{"compound": "Os", "space_group": "P63/mmc", "system": "C trapped at a vacancy", "method": "r²SCAN+rVV10 on rescaled r²SCAN geometries", "remark": "not checked against measurements", "log₁₀(N_vac/N_host) for a trapped C fraction of 0.5 at T = 100 °C": -26.5, "log₁₀(N_vac/N_host) for a trapped C fraction of 0.5 at T = 400 °C": -15.1, "log₁₀(N_vac/N_host) for a trapped C fraction of 0.5 at T = 800 °C": -9.9}